Simulation summary

PBEsol gives K2LiF3 (space group C2/c) a mean electron effective mass of 0.60 electron masses. SCAN+rVV10 predicts that Hf2S4Se2Sn (space group No. 164) has a mean electron effective mass of 0.50 electron masses. r2SCAN+rVV10 predicts that BiFe2NbO6 (space group No. 146) (remark: doubtful) has a mean electron effective mass of 3.09 electron masses. TM predicts that NaSbSr (space group No. 216) has a mean electron effective mass of 0.63 electron masses. r2SCAN predicts that Ca2O3Sr (space group No. 164) has a mean electron effective mass of 0.55 electron masses. r2SCAN predicts that MgCd2Zn3Se6 (space group Cm) has a mean electron effective mass of 0.13 electron masses. AM05 gives BaHOAt (space group C2/m) a mean electron effective mass of 0.29 electron masses. PBEsol predicts that BeCd5S4Se2 (space group Cm) has a mean electron effective mass of 0.13 electron masses. PBEsol gives BiBrCl5Li2Rb (space group No. 1) a mean electron effective mass of 0.93 electron masses. PBEsol predicts that Ag2BrH6IP2 (space group No. 6) has a mean electron effective mass of 0.30 electron masses. r2SCAN+D3(BJ) gives O8SeTe3 (space group No. 40) (remark: doubtful) a mean electron effective mass of 1.26 electron masses. r2SCAN+D3(BJ)-ATM predicts that Cl2I4K2Sn (space group No. 12) has a mean electron effective mass of 0.43 electron masses. PBEsol predicts that Ge2SSn2Te3 (space group No. 160) (remark: doubtful: the gap is so narrow that the bands may be inverted) has a mean electron effective mass of 0.16 electron masses. r2SCAN predicts that BaFNSr (space group No. 160) (remark: doubtful) has a mean electron effective mass of 0.38 electron masses. PBEsol gives GaInMg3O6 (space group No. 160) a mean electron effective mass of 0.29 electron masses. HLE17 gives BiGaO6Se (space group No. 149) a mean electron effective mass of 0.92 electron masses. r2SCAN gives PbSe2Zn (space group No. 8) a mean electron effective mass of 0.61 electron masses. LDA predicts that MgCd2BeSe4 (space group Pm) has a mean electron effective mass of 0.11 electron masses. r2SCAN predicts that Pb3SO4I2 (space group Amm2) has a mean electron effective mass of 0.53 electron masses. HSE06 gives Al2As5B2Ga (space group No. 160) a mean electron effective mass of 0.15 electron masses. AM05 gives InRbS2 (space group No. 166) a mean electron effective mass of 0.21 electron masses. PBEsol+D3(BJ) predicts that P2S3 (space group No. 62) has a mean electron effective mass of 0.34 electron masses. N12 predicts that CsSe2Y (space group No. 160) has a mean electron effective mass of 0.54 electron masses. LDA gives Cs2IKO (space group No. 123) a mean electron effective mass of 0.31 electron masses.